compound  space group  method  remark  E_mix (ref. Al2PAs and Ga2PAs, both P4/mmm) [meV per atom]
AlGaPAs  No. 119  vdW-DF3-opt2  doubtful: the cell and its end members may not have kept one structure  9.169